Calculated properties

formula	space group	system	functional	surface energy [J/m²]
Ru3RhCo2Al6	P2/m	(100) surface, 6.2 Å film	MACE-MPA-0 (machine-learned potential)	2.34